Simulation summary

Mg$_4$Ir$_2$B$_3$ [C2/m], (110) facet by r2SCAN → surface energy 1.22 J/m2
RbV$_5$Se$_8$ [C2/m] by r2SCAN+rVV10 (remark: the magnetic order is undecided) → net magnetic moment 0.14 μB/atom
MgCd$_7$O$_8$ [P3m1] by HSE06 → theoretical band gap 1.45 eV
half-Heusler ScAuSn by HSE06 → formation energy -0.83 eV/atom